Computed values

## hexagonal ordered W0.5Mo0.5Se2 (P-6m2, no. 187)
SCAN results
mean electron effective mass: 0.55 electron masses

## trigonal MoWSe2Te2 (P3m1, no. 156), -2.4% strain along [1-100], no Poisson relaxation
MACE-MPA-0+D3(BJ) (machine-learned potential) results
lowest optical phonon at the zone centre (negative if imaginary): 17.66 cm⁻¹

## hexagonal InCo4Ge (P-6m2, no. 187)
SevenNet-l3i5 (machine-learned potential) results
volume: 12.7 Å³ per atom

## tetragonal AlSe (I4/mcm, no. 140)
r²SCAN results
remark: without LO-TO splitting
highest zone-center phonon frequency: 430 cm⁻¹